Computed values

| Crystal | Space group | System | Theory | Result |
|---|---|---|---|---|
| chalcopyrite-ordered GaAs0.5Sb0.5 | - | (110)-oriented surface, 4.2 Å thick layer | TASK | IP 5.2 eV |
| CoPt3 | R-3m, no. 166 | (11-20)-oriented surface, 4.1 Å thick layer | HSE12s | total magnetic moment per atom 1.1 Bohr magnetons per atom |